DFT results

a Si vacancy near the interface of pseudomorphic Si0.75Ge0.25 on Si(001), 7.5 Å into the Si from interface 1, at a site bonded to 4 Si | HSE06 hybrid DFT (remark: one site in one model; one charge is only metastable; this method missed its lab check) | thermodynamic charge transition level ε(+2/+1) referenced to the Si₀.₇₅Ge₀.₂₅ valence band maximum -0.17 eV | thermodynamic transition level (+2/+1), energy below the conduction band edge of Si₀.₇₅Ge₀.₂₅ 1.09 eV | energy of the +2/+1 charge transition level above the valence-band maximum of silicon 0.09 eV | E_CBM(Si) − ε(+2/+1) 1.04 eV | thermodynamic charge transition level ε(+1/0) referenced to the Si₀.₇₅Ge₀.₂₅ valence band maximum -0.11 eV | thermodynamic transition level (+1/0), energy below the conduction band edge of Si₀.₇₅Ge₀.₂₅ 1.02 eV
P on Si's site with added H near the interface of HfO2/SiO2 on Si0.75Ge0.25(001) strained to Si, distance into Si₀.₇₅Ge₀.₂₅ from interface 1: 3.1 Å (upper (001) face of Si₀.₇₅Ge₀.₂₅, SiO₂ overlayer) | r2SCAN meta-GGA (remark: one site in one model; one charge is only metastable; the passivant doesn't stay bonded at the defect; the same calculation in HSE06 missed its lab check) | thermodynamic charge transition level ε(+2/0) referenced to the Si₀.₇₅Ge₀.₂₅ valence band maximum -0.36 eV